DFT results

We ran PET-OMAD-S (machine-learned potential) on Ga2CdSc3 in P4/mmm, #123 (remark: without LO-TO splitting) and found that its highest optical phonon frequency at Γ is 222 1/cm. When CdAg2GeSeTe3 in Cm, #8 is calculated with GGA-PBEsol (remark: without LO-TO splitting), the highest optical phonon frequency at Γ is 235 1/cm. When Sr2SeS2 in C2/m, #12 is calculated with PET-MAD-S 1.6 (machine-learned potential) (remark: without LO-TO splitting), the highest optical phonon frequency at Γ is 242 1/cm. When PbZr in Cmcm, #63 is calculated with HSE (remark: without LO-TO splitting), the highest optical phonon frequency at Γ is 189 1/cm. We ran LDA on Sn2Ge5C in Cmm2, #35 (+1.6% biaxial strain in the (100) plane) (remark: without LO-TO splitting) and found that its highest optical phonon frequency at Γ is 477 1/cm. We ran PET-MAD-S 1.6 (machine-learned potential) on Ga5N4Sb in R3m, #160 (remark: without LO-TO splitting) and found that its highest optical phonon frequency at Γ is 696 1/cm. We ran HSE12s on MgCa in Pm-3m, #221 (remark: without LO-TO splitting) and found that its highest optical phonon frequency at Γ is 201 1/cm. We ran PET-OMat-S (machine-learned potential) on GaIrZrMg in F-43m, #216 (remark: without LO-TO splitting) and found that its highest optical phonon frequency at Γ is 298 1/cm. We ran SevenNet-0+D3(BJ) (machine-learned potential) on Mg4HgZnO6 in P-3m1 (remark: without LO-TO splitting) and found that its highest optical phonon frequency at Γ is 607 1/cm. We ran GGA-PBEsol on SnZr2Ba3O9 in P-3m1, #164 (remark: without LO-TO splitting) and found that its highest optical phonon frequency at Γ is 781 1/cm. We ran PET-OMat-S (machine-learned potential) on GaNi2Y2 in Immm, #71 (remark: without LO-TO splitting) and found that its highest optical phonon frequency at Γ is 203 1/cm. We ran r²SCAN on zinc-blende magnesium selenide in F-43m, #216 (+0.75% biaxial strain in the (111) plane) (remark: without LO-TO splitting) and found that its highest optical phonon frequency at Γ is 271 1/cm.